First-principles data

- Al7Te10 in R32, Zn substituting for Al (site 3 of 3), 1 in 14: PBE+D3(BJ) (remark: doubtful: it includes the strain energy of another functional's geometry) ΔE_sub 0.6 eV
- Zn2CdS3 in P3m1, Sb_Cd, 1 out of 4: PBEsol+D3 (remark: doubtful: it includes the strain energy of another functional's geometry) ΔE_sub 2.7 eV
- Sc3Y2N5 in C2/m, C_N (next to 3 Sc and 3 Y), 1 out of 15: SevenNet-l3i5+D3(BJ) (machine-learned potential) ΔE_sub 3.4 eV
- AuLa in Cmcm, K_La, 1 out of 12: vdW-DF-C09 (remark: doubtful: it includes the strain energy of another functional's geometry) ΔE_sub 1.6 eV
- ZrTaN2 in P-6m2, V substituting for Zr, 1 in 9: PBEsol ΔE_sub 1.4 eV
- InAlSb2 in R3m, Pb substituting for In, 1 in 7: LDA (remark: doubtful: it includes the strain energy of another functional's geometry) ΔE_sub 0.8 eV
- zirconium silicon sulfide in P4/nmm, Cl_S, 1 out of 8: PBEsol (remark: doubtful: it includes the strain energy of another functional's geometry) ΔE_sub 0.9 eV
- WTaS4 in P-6m2, I_S (next to 3 Ta), 1 out of 16: PBE+D3(BJ) ΔE_sub 0.6 eV
- Sb3TeSe2 in P-3m1, S_Te, 1 out of 8: LDA (remark: doubtful: it includes the strain energy of another functional's geometry) ΔE_sub -0.2 eV
- AlIn5N6 in P3m1, Si_N (site 1 of 6), 1 out of 18: r2SCAN ΔE_sub 3.6 eV
- zinc-blende AlAs in F-43m, Ge substituting for As, 1 in 27: MACE-MPA-0+D3(BJ) (machine-learned potential) ΔE_sub 1.6 eV
- NbTaC2 in P-6m2, S_C (next to 3 Nb and 2 Ta), 1 out of 16: MACE-MPA-0 (machine-learned potential) ΔE_sub 0.1 eV
- AlGaIn2O6 in P-6m2, Pb_In, 1 out of 6: r2SCAN (remark: doubtful: it includes the strain energy of another functional's geometry) ΔE_sub 3.0 eV
- TiZrHf2N4 in Pmmm, C_N (next to 4 Hf and 2 Ti), 1 out of 16: MACE-MPA-0 (machine-learned potential) ΔE_sub 1.2 eV
- Mo2W2Se3Te5 in Pm, Bi_Te (site 3 of 5), 1 out of 10: PBE (remark: doubtful: it includes the strain energy of another functional's geometry) ΔE_sub 1.2 eV
- AlGa2P3 in Cm, Te_P (next to 1 Al and 3 Ga), 1 out of 15: PBE (remark: doubtful) ΔE_sub 1.5 eV
- AlB4Sb5 in Cm, Se_Sb (site 2 of 5), 1 out of 15: PET-OMAD-S (machine-learned potential) ΔE_sub 0.7 eV
- SiGe in Cm, As substituting for Ge (site 5 of 5), 1 in 15: vdW-DF-cx (remark: doubtful: it includes the strain energy of another functional's geometry) ΔE_sub 0.6 eV
- IrLaSi3 in I4mm, Pd_Ir, 1 out of 5: PET-OMat-S (machine-learned potential) ΔE_sub 0.7 eV
- fluorite-type cobalt disilicide, Pt_Co, 1 out of 8: r²SCAN+rVV10 ΔE_sub -0.1 eV
- TiHfN2 in P4/mmm, vanadium substituting for Hf, 1 out of 8: MACE-MPA-0 (machine-learned potential) ΔE_sub 1.3 eV
- Ga2InPAs2 in P3m1, Cd_Ga (next to 1 As and 3 P), 1 out of 8: BLYP (remark: doubtful: it includes the strain energy of another functional's geometry) ΔE_sub 0.7 eV
- Al2GaIn2N5 in R3m, S_N (next to 3 Ga and 1 In), 1 out of 15: LDA (remark: doubtful: it includes the strain energy of another functional's geometry) ΔE_sub 1.2 eV
- CsK3Cl4 in C2/m, Ba substituting for Cs, 1 in 4: PET-OMAD-S (machine-learned potential) ΔE_sub -1.1 eV
- W2SSe3 in P3m1, Br substituting for S, 1 in 4: PET-OMat-S+D3(BJ) (machine-learned potential) ΔE_sub 1.3 eV
- Ga3In3As4Sb2 in P3m1, Se_Sb (next to 4 Ga), 1 out of 6: PBEsol+D3 (remark: doubtful: it includes the strain energy of another functional's geometry) ΔE_sub -0.3 eV
- Ge6Si in P-1, Ga substituting for Ge (site 1 of 6), 1 in 24: PBE ΔE_sub 0.2 eV
- Ti4Si3Ge in Fmmm, Ta_Ti (site 2 of 2), 1 out of 16: PBE (remark: doubtful: it includes the strain energy of another functional's geometry) ΔE_sub 0.7 eV
- indium monosulfide in Pnnm, Sn_In, 1 out of 16: AM05 (remark: doubtful: it includes the strain energy of another functional's geometry) ΔE_sub 0.7 eV
- Ca3CdO4 in Cmmm, Cl substituting for O (next to 5 Ca and 1 Cd), 1 in 16: MACE-MPA-0 (machine-learned potential) ΔE_sub 2.6 eV